complex of one Al impurity and an adjacent vacancy (CN = 4 vacant site) in polar-phase HfO₂ with Δμ(O) = −2 eV | r2SCAN (Freysoldt) | relaxation energy of the first electron: 1.13 eV | optical depth of the first electron: 2.96 eV | correlation energy U: 0.278 eV | binding energy: 0.721 eV